When a Ga atom (bonded to 4 O; 3.08 Å from the defect) at interstitial H (charge -1; as a hydroxyl; nearest metals Ga at 2.4 Å, In at 2.6 Å, Ga at 2.7 Å, Ga at 2.9 Å and Zn at 3.1 Å) in a-InGaZnO4 (cooling rate 3 K/ps) is calculated with LAK on r²SCAN geometries (remark: such values missed their lab check; a learned potential made the glass; metals trap two of the electrons, and in HSE06 such forms are almost never as stable as charge +1), the quadrupole coupling C_Q of ⁷¹Ga is 20.8 MHz. We ran DFT (PBEsol) on a single Cu adatom on Ru(0001), with a quarter layer of O in hcp hollows (2×2) (unreacted with the surface) (remark: the same calculation in r2SCAN+rVV10 missed its lab check) and found that its binding energy against the free atom (positive if bound) is 3.16 eV.